| crystal | symmetry | theory | result |
|---|---|---|---|
| K₃Tl₃MnBr₈ | R3̄m | r2SCAN+U+rVV10 | in-plane (ab) electron effective mass 1.1 m_0; electron effective mass m_e* along the c direction 0.85 m_0 |
| SnGeSiO₆ | P312 | r2SCAN | in-plane (ab) electron effective mass 0.30 m_0; electron effective mass m_e* along the c direction 0.28 m_0 |
| CsS₂IO₈ | C2/m | r2SCAN | electron effective mass along [010] 0.33 m_0; electron effective mass at 9° from c* 4.7 m_0; electron mass 9° off the a-axis 25 m_0 |
| RbFePaO₅ | C2/c | r2SCAN+U | electron mass 14° off the a-axis 0.81 m_0; electron effective mass along [010] 0.85 m_0; electron effective mass at 14° from c* 1.8 m_0 |
| Ce₂BeS₄ | P2₁/m | r2SCAN | electron effective mass at 6° from c* 0.61 m_0; electron effective mass along [010] 0.68 m_0; electron mass 6° off the a-axis 0.78 m_0 |
| ordered Mg₀.₇₅Zn₀.₂₅Br₂ | R3̄m | r2SCAN+rVV10 | in-plane (ab) electron effective mass 0.38 m_0; electron effective mass m_e* along the c direction 0.54 m_0 |
| IrF4 | P21/c | r2SCAN+rVV10 | electron effective mass m_e* along the c direction 12 m_0; electron effective mass along [010] 14 m_0 |
| Mo₃SeBr₇ | P3m1 | r2SCAN+U+rVV10 | in-plane (ab) electron effective mass 0.87 m_0; electron effective mass m_e* along the c direction 6.0 m_0 |
| AgInI4 | I-4 | r2SCAN+rVV10 | in-plane (ab) electron effective mass 0.43 m_0; electron effective mass m_e* along the c direction 0.72 m_0 |
| Bi2GaAlO6 | P21/c | r2SCAN | electron effective mass at 3° from c* 0.38 m_0; electron effective mass along [010] 0.62 m_0; electron mass 3° off the a-axis 1.2 m_0 |
| CaLa2BiO6 | R3 | r2SCAN | in-plane (ab) electron effective mass 19 m_0; electron effective mass m_e* along the c direction 34 m_0 |
| RbLiBaCl₄ | P2₁/m | r2SCAN+rVV10 | electron effective mass along [010] 0.40 m_0; m_e* (11° from [001]) 0.52 m_0; m_e* at 11° from the (100) plane normal 0.62 m_0 |